With transition-state theory on rev-vdW-DF2//r²SCAN+rVV10 (no better than guessing on published processes), we obtain for the initial uptake of tetrakis(dimethylamido)molybdenum after the inhibitor acetic acid (100 Pa; a full layer wherever it stays) on uncovered TiN(100) compared with amorphous SiO₂ having an OH density of 4.1 nm⁻² (p_precursor = 10 Pa) (remark: this method missed its lab check on sticking probabilities; first steps on ideal surfaces, not a film's selectivity; one patch of a glass that a learned potential made; the limits are for a further step that takes 1 s or no time; the slab has a lower form; this approach missed its lab check on selectivity; uptake on SiO2 is rough; uptake on TiN(100) may be too low) a lower bound on log₁₀(r_TiN(100)/r_SiO₂) at 150 °C of -35.2 and an upper end of the estimated range of log10 of the TiN(100)-to-SiO₂ uptake rate ratio at 150 °C of -31.5.